Calculated properties

Q: What does DFT-PBEsol give for ordered Hf0.5Ti0.5Si (Pmn21, no. 31)?
A: The ρ(300 K) is 21.2 μΩ-cm.

Q: What does DFT-PBEsol give for Ti3Ir2Pd (P4/mmm, no. 123) (remark: without LO-TO splitting)?
A: The top zone-centre optical mode is 299 1/cm.